DFT results

According to MACE-MPA-0 (machine-learned potential), B2 cobalt aluminide (+3% (111) biaxial strain) has a total energy per atom referenced to zero strain of 25.16 meV atom⁻¹ and an average in-plane stress (tensile positive) of 10.90 GPa. According to PBEsol, CaTl2I4 (C2/m) (-1.2% uniaxial strain along [010]) has a lowest zone-center optical phonon frequency (negative if imaginary) of 23.26 cm^-1, a mean high-frequency relative permittivity of 4.982 and a static refractive index n(0) averaged over directions of 2.232. According to PET-OMAD-S (machine-learned potential), tetragonal CsAgTe (P4/nmm, tetragonal) has an E_f of -0.6 eV/atom. According to r²SCAN+D3(BJ), TiMo3S6Te2 (P3m1) (+3% biaxial strain in the (0001) plane, other dimensions held) has a lowest zone-center optical phonon frequency (negative if imaginary) of 15.73 cm^-1. According to r2SCAN, cubic MgNi3Sc4 (Im-3m, cubic) has a density of states N(E) averaged over approximately E_F ± 0.4 eV of 0.649 states/eV per atom, an arithmetic mean of the Voigt and Reuss shear moduli of 50.91 GPa, a Hill-averaged Young's modulus of 129.2 GPa, a maximum phonon frequency at Γ (simulation cell) of 388.3 cm^-1, a mixing energy relative to MgSc and NiSc in the Pm-3m structure of 101.6 meV atom⁻¹ and a ν_VRH of 0.269. According to PBEsol, SrMg3SnN4 (Cm) (+2.25% biaxial strain in the (001) plane) has a total energy per atom referenced to zero strain of 5.790 meV atom⁻¹ and an average in-plane stress (tensile positive) of 2.771 GPa. At the WC level, rhombohedral CaZrP2 (R-3m, rhombohedral) shows a density of states N(E) averaged over approximately E_F ± 0.2 eV of 0.158 states/eV per atom and a ⟨v_F⟩ of 5.679 10⁵ m/s. At the PBEsol level, MgHgSe2 (C2/m) shows a Debye temperature Θ_D from the average sound velocity of 163.3 K. According to PET-OMAD-S (machine-learned potential), tetragonal ordered AlAs0.5Sb0.5 (P-4m2, tetragonal) (-2.4% (001) biaxial strain) (remark: without LO-TO splitting) has a highest phonon wavenumber at q = 0 (without LO–TO splitting) of 361 cm^-1. According to r2SCAN, rhombohedral Mg2Ga2O5 (R3m, rhombohedral) has an E_f of -2.4 eV/atom. According to PBEsol, monoclinic Sr2CaPd3Si6 (C2/m, monoclinic) has a density of states N(E) averaged over approximately E_F ± 0.4 eV of 0.307 states/eV per atom. According to PBEsol, rhombohedral Al6Sn5 (R-3c, rhombohedral) has a lowest zone-center optical phonon frequency (negative if imaginary) of 12.24 cm^-1. According to HSE06, RbKCaH4 (I4mm) has an E_f of -0.4 eV/atom. According to r²SCAN0, tetragonal ordered Sn0.5Ge0.5O2 (I-4m2, tetragonal) (+2% (001) biaxial strain) has a calculated E_g^dir of 4.821 eV. At the SCAN+rVV10 level, orthorhombic Zr3TaC4 (Cmmm, orthorhombic) shows a density of states N(E) averaged over approximately E_F ± 0.2 eV of 0.196 states/eV per atom. According to r2SCAN, monoclinic Ba2Ca2Zn2BiAs3 (Cm, monoclinic) has a mass density of 5.347 g/cm^3, a mean distance to the closest neighbouring atom of 2.819 Å, a unit-cell parameter a of 17.26 Å, a lattice constant b of 4.441 Å, a c-axis lattice parameter of 7.451 Å and a lattice parameter β (conventional cell) of 90.82 deg.